r2SCAN with HSE06 band edges run on a-HfO2 with an AuSr overlayer (remark: a learned potential made the glass; doubtful) finished: hole barrier = 4.52 eV
r2SCAN with hybrid band edges run on amorphous Nd0.9Zr0.1O1.13N0.28 on GaN (remark: a learned potential made the glass; 4f levels left out) finished: hole barrier = -0.464 eV
r2SCAN with HSE06 band edges run on Al3Ni on amorphous HfO2 (remark: a learned potential made the glass; doubtful) finished: hole barrier = 4.36 eV
r2SCAN with hybrid band edges run on amorphous Al2Hf2O7 on 4H-SiC (remark: a learned potential made the glass) finished: hole barrier = 2.27 eV
r2SCAN with HSE06 band edges run on a-ZrO2 with a HfMo overlayer (remark: a learned potential made the glass; doubtful) finished: hole barrier = 4.17 eV
r2SCAN with HSE06 band edges run on a-SiO2 with a Hf3Zn overlayer (remark: a learned potential made the glass; doubtful) finished: hole barrier = 5.45 eV
r2SCAN with HSE06 band edges run on a-HfO2 with a NbSn overlayer (remark: a learned potential made the glass; doubtful) finished: hole barrier = 3.58 eV
r2SCAN with HSE06 band edges run on a-SiO2 with a Nb3Au overlayer (remark: a learned potential made the glass; doubtful) finished: hole barrier = 4.98 eV
r2SCAN+rVV10 with HSE06 band edges run on I4/mcm Zr2Ni(211) on R-3m Bi2Se3(0001) (remark: this method failed a lab check: a barrier's change between two metals on one substrate) finished: hole barrier = 0.734 eV
r2SCAN with HSE06 band edges run on a-ZrO2 with an Ir3Tc overlayer (remark: a learned potential made the glass; doubtful) finished: hole barrier = 3.24 eV
r2SCAN with HSE06 band edges run on a-HfO2 with an InRu overlayer (remark: a learned potential made the glass; doubtful) finished: hole barrier = 3.92 eV
r2SCAN with HSE06 band edges run on Lu3Ca on amorphous HfSiO4 (remark: a learned potential made the glass; doubtful) finished: hole barrier = 5.16 eV
r2SCAN with HSE06 band edges run on a-HfO2 with a Fe3Os overlayer (remark: a learned potential made the glass; doubtful) finished: hole barrier = 3.60 eV
r2SCAN with HSE06 band edges run on a-Al2O3 with a W3Au overlayer (remark: a learned potential made the glass; doubtful) finished: hole barrier = 3.90 eV
r2SCAN with hybrid band edges run on a-Hf0.5Sc0.5O1.27N0.32/4H-SiC (remark: a learned potential made the glass) finished: hole barrier = 1.36 eV
r2SCAN with hybrid band edges run on a-Ti0.8Ga0.2O1.9/4H-SiC (remark: a learned potential made the glass) finished: hole barrier = 1.94 eV